Calculated properties

Compound & Case & Functional & Remark & Result \\
\hline
gaseous CF3 & name: trifluoromethyl radical & PBE0-D3(BJ)//ωB97X-D3(BJ) & not checked against measurements & IP_vert 11.20 eV; EA_vert 0.34 eV; VDE of the anion 2.81 eV \\
gas-phase reaction Ru(C2H4)(CO)4 → Ru(C2H4)(CO)3 + CO & - & a collision-limit estimate on ωB97M(2)//PBE0-D3(BJ) & not checked against measurements & upper bound on log10(k∞/s⁻¹) at 200 °C 1.8; upper bound on log10(k∞/s⁻¹) at 300 °C 4.7; upper bound on log10(k∞/s⁻¹) at 400 °C 6.7 \\
CoCp(CO)2 adsorbed on bare Ru(0001) & coverage 0.99 per nm², intact & vdW-DF2 & the same calculation in r2SCAN+rVV10 missed its lab check; at best metastable, as a reacted form is lower in r2SCAN+rVV10 & E_ads (negative for stable adsorption) -1.57 eV \\
clean TiN (100) facet & MoO2Cl2 adsorbed on a full inhibitor layer of thiophene (bound by thiophene → C4H3S* + ½ H2; 3.9 per nm²), less one molecule per cell,, 1.78 nm² cell, gas at 10 Pa & transition-state theory on rev-vdW-DF2//r²SCAN+rVV10 & not checked against measurements; its electronic state is in doubt; with estimated vibrations & base-10 logarithm of the equilibrium fractional coverage of the intact adsorbate at 400 °C, without reactions 0.0 \\